Computed values

compound & space group & case & theory & remark & work function [eV] \\
\hline
tetragonal RuIr$_{5}$Ga$_{4}$ & P4/mmm & (110) slab, 8.0 Å thick layer & HSE06 & - & 4.95 \\
tetragonal LaZnSi & I$\bar{4}$m2 & (100) slab, 6.3 Å thick layer & r2SCAN & - & 3.34 \\
tetragonal Y$_{4}$AgZn & P4/mmm & (110) slab, 10.0 Å thick layer & LDA & - & 3.35 \\
In2S3 & - & Cl substituting for S (site 3 of 3) in a sheet, 1 in 12 & r2SCAN & doubtful & 4.33 \\